Simulation summary

orthorhombic indium orthovanadate, -1.5% biaxial strain in the (100) plane
functional: DD-r2SCANH
calculated smallest direct gap: 5.841 eV

MoBr6 (R-3), at 8 GPa
functional: rVV10
lowest optical phonon at the zone centre (negative if imaginary): 73.59 cm⁻¹